{"formula": "low-cristobalite SiO2(101) (single-silanol coverage: 4.9 nm⁻²)", "case": "band of the bend of OH bonded to Hf and Si (mixed with the Si-O stretch of OH bonded to Si; bend of OH bonded to Si; the higher in wavenumber of 2 such; 2 modes per cell) at the reacting site before the step Hf-O-H* + AlMe3 → Hf-O-AlMe2* + CH4 (earlier: HfCl4 binds at O-H and loses Cl as HCl, then H2O replaces the grafted group's Cl with OH, releasing HCl (three times)), slab model with a cell area of 1.6 nm²", "xc": "GGA-PBEsol", "remark": "not checked against measurements; rough, from few k-points", "infrared intensity (per cell, summed over both in-plane directions) [km/mol]": 440}